* monoclinic Pd2 Y5(100) (space group C2/c, #15): r2SCAN meta-GGA ΔE_ads of undissociated CH4 at the r²SCAN level -0.13 eV
* zinc-blende CdS (space group F-43m, #216), N interstitial: the study of a defect (r2SCAN, against HSE06's band edges) formation energy of the defect with the Fermi level at mid-gap, under growth conditions that favour it 4.13 eV, formation energy of the interstitial with the Fermi level at midgap, referenced to the pure element 3.10 eV